Calculated properties

Na₂CuCdF₇ in Imma was studied in r2SCAN, where its calculated bandgap equals 1.17 eV.
Within r2SCAN+rVV10, Cs₂KGaBr₆ in Fm3̄m is found to have a ΔE_f of -1.60 eV per atom.
Ac₂NiAlO₆ in I4/mmm was studied in r2SCAN+U, where its ΔE_f equals -3.04 eV per atom.
Within r2SCAN+rVV10, Sn₆As₂Te₃ in R3̄m is found to have a density of 6.58 g/cm3, a formation energy ΔE_cp relative to the most competing phases of 28 meV atom⁻¹, an atomisation energy per atom of 3.29 eV per atom and a density of states at the Fermi energy of 0.13 per eV per atom.
SrMnPdAs₂ in P4/mmm was studied in r2SCAN, where its net magnetic moment μ equals 0.00 μB per atom.
Within PBEsol, CoBeB in Pmn2₁ is found to have a mean atomic volume of 8.2 Å^3/atom.
Within r2SCAN+rVV10, Ta₃SI₇ in Cm is found to have a net magnetic moment μ of 0.00 μB per atom.
K₂BC₃N₃ in P6̄2m was studied in r2SCAN, where its ΔE_f equals -0.27 eV per atom.
Within r2SCANh, Cu₂Pd₃F₁₀ in P2₁/c is found to have a largest atomic magnetic moment of 1.43 μB and a magnetisation μ_0M of 0.12 T.
MgMn2Cr2Se6 in R-3 was studied in r2SCAN, where its mean atomic volume equals 20.3 Å^3/atom.
NiFeF₆ in P1̄ was studied in r2SCAN+U, where its density equals 4.08 g/cm3 and its formation energy ΔE_cp relative to the most competing phases equals 24 meV atom⁻¹.
Within r2SCAN, Sc₂Mn₃Ru in P6₃/mmc is found to have a density of 6.05 g/cm3, an atomisation energy per atom of 4.28 eV per atom and a density of states at the Fermi energy of 0.61 per eV per atom.